ordered Hf0.5Zr0.5O2 (space group P4/mmm) by SCAN (remark: doubtful: it includes the strain energy of another functional's geometry) -> formation energy -3.81 eV per atom
Na2H2SbCl (space group Pm) by PET-OMat-S (machine-learned potential) -> formation energy -0.55 eV per atom
Li3BiO4 (space group Pmn2_1) by GGA-PBE -> formation energy -1.55 eV per atom
Ru2GeO (space group P-6m2) by r2SCAN+rVV10 (remark: doubtful: it includes the strain energy of another functional's geometry) -> formation energy -0.04 eV per atom
RuCoNi (space group I4mm) by LDA (remark: doubtful: it includes the strain energy of another functional's geometry) -> formation energy 0.14 eV per atom
ZrMo3N4 (space group P-3m1) by SevenNet-0 (machine-learned potential) -> formation energy -0.67 eV per atom
VSnSSe3 (space group P3m1) by rev-vdW-DF2 -> formation energy -0.49 eV per atom
Hf2N2O (space group Cmc2_1) by LDA (remark: doubtful: it includes the strain energy of another functional's geometry) -> formation energy -2.33 eV per atom